Computed values

[optB86b-vdW] NbCsB2O6 (Pmn2_1): energy of formation = -2.65 eV/atom